{"formula": "CaSn2Se3", "sg": "Immm", "xc": "DFT-PBEsol", "formation enthalpy [eV atom⁻¹]": -0.96}
{"formula": "Ti2Cu2C", "sg": "R-3m", "xc": "DFT-HSE06", "remark": "doubtful: it includes the strain energy of another functional's geometry", "formation enthalpy [eV atom⁻¹]": -0.37}
{"formula": "BaSr3Al8", "sg": "P3m1", "xc": "PET-OMat-S (machine-learned potential)", "formation enthalpy [eV atom⁻¹]": -0.25}
{"formula": "NaAgF2", "sg": "P2_1/m", "xc": "PET-MAD-S 1.6 (machine-learned potential)", "formation enthalpy [eV atom⁻¹]": -2.07}
{"formula": "Rb3AuC4N4", "sg": "R3c", "xc": "DFT-PBEsol", "formation enthalpy [eV atom⁻¹]": -0.13}
{"formula": "CsIrS2", "sg": "P-3m1", "xc": "r²SCAN+SOC", "formation enthalpy [eV atom⁻¹]": -0.81}
{"formula": "Sr2PdTeO6", "sg": "C2/m", "xc": "DFT (LDA)", "formation enthalpy [eV atom⁻¹]": -2.17}
{"formula": "ordered Cd0.2Hg0.4Zn0.4Se", "sg": "I-4m2", "xc": "DFT-r2SCAN", "formation enthalpy [eV atom⁻¹]": -0.57}
{"formula": "Hf3GeSn2", "sg": "P3m1", "xc": "DFT-HSE06", "formation enthalpy [eV atom⁻¹]": 0.04}
{"formula": "dreyerite (BiVO4)", "xc": "r²SCAN+D3(BJ)-ATM", "formation enthalpy [eV atom⁻¹]": -2.13}
{"formula": "ScNbFe4", "sg": "F-43m", "xc": "DFT-HSE06", "formation enthalpy [eV atom⁻¹]": -0.06}
{"formula": "CsRbLi4As2", "sg": "Pmm2", "xc": "PET-MAD-S 1.6+D3(BJ) (machine-learned potential)", "formation enthalpy [eV atom⁻¹]": -0.73}
{"formula": "ordered Ta0.5Nb0.5PtAu4", "sg": "C2/m", "xc": "DFT-r2SCAN", "formation enthalpy [eV atom⁻¹]": -0.08}
{"formula": "BiGaF6", "sg": "R-3", "xc": "SevenNet-l3i5 (machine-learned potential)", "formation enthalpy [eV atom⁻¹]": -2.57}
{"formula": "WNbGe2", "sg": "P-6m2", "xc": "PET-OMAD-S (machine-learned potential)", "formation enthalpy [eV atom⁻¹]": -0.12}
{"formula": "SnVSe2Te2", "sg": "P3m1", "xc": "DFT-HSE06", "remark": "doubtful: it includes the strain energy of another functional's geometry", "formation enthalpy [eV atom⁻¹]": -0.28}
{"formula": "LaRu2SiAs", "sg": "I4mm", "xc": "r²SCAN+SOC", "formation enthalpy [eV atom⁻¹]": -0.95}
{"formula": "In3PSb2", "sg": "I-4m2", "xc": "OFR2", "formation enthalpy [eV atom⁻¹]": -0.19}
{"formula": "AgPdO2", "sg": "Pmmm", "xc": "DFT (LDA)", "formation enthalpy [eV atom⁻¹]": -0.50}
{"formula": "In2AlNP2", "sg": "I-4m2", "xc": "WC", "remark": "doubtful: it includes the strain energy of another functional's geometry", "formation enthalpy [eV atom⁻¹]": -0.18}
{"formula": "ZrTi2SSe5", "sg": "P3m1", "xc": "r²SCAN+D3(BJ)", "formation enthalpy [eV atom⁻¹]": -1.41}
{"formula": "Ga2Al2N3P", "sg": "P3m1", "xc": "DFT-PBEsol", "formation enthalpy [eV atom⁻¹]": -0.75}
{"formula": "Bi2SnSe5", "sg": "P1", "xc": "optB88-vdW", "remark": "doubtful: it includes the strain energy of another functional's geometry", "formation enthalpy [eV atom⁻¹]": -0.21}
{"formula": "Cs2SeI4", "sg": "I4/mmm", "xc": "LAK", "formation enthalpy [eV atom⁻¹]": -1.16}
{"formula": "Ta3Ti2W", "sg": "Cmmm", "xc": "DFT-HSE06", "formation enthalpy [eV atom⁻¹]": 0.02}
{"formula": "Cd6SeTe5", "sg": "P-4m2", "xc": "optB86b-vdW", "remark": "doubtful: it includes the strain energy of another functional's geometry", "formation enthalpy [eV atom⁻¹]": -0.39}
{"formula": "CaSbO2Cl", "sg": "P2_1/m", "xc": "r²SCAN+D3(BJ)", "formation enthalpy [eV atom⁻¹]": -2.33}
{"formula": "Ag2BiSbSe4", "sg": "P2/m", "xc": "PBEsol+D3(BJ)", "remark": "doubtful: it includes the strain energy of another functional's geometry", "formation enthalpy [eV atom⁻¹]": -0.16}
{"formula": "CoCuIn2", "sg": "Imm2", "xc": "DFT-HSE06", "remark": "doubtful: the cell isn't fully relaxed", "formation enthalpy [eV atom⁻¹]": 0.05}
{"formula": "ScTlSSe", "sg": "P-6m2", "xc": "r²SCAN+rVV10", "formation enthalpy [eV atom⁻¹]": -1.57}
{"formula": "Ta3Co", "sg": "P4/mmm", "xc": "DFT-HSE06", "formation enthalpy [eV atom⁻¹]": 0.13}
{"formula": "ordered ZrTiSi0.5Ge0.5", "sg": "Imma", "xc": "PET-OMAD-S (machine-learned potential)", "formation enthalpy [eV atom⁻¹]": -0.83}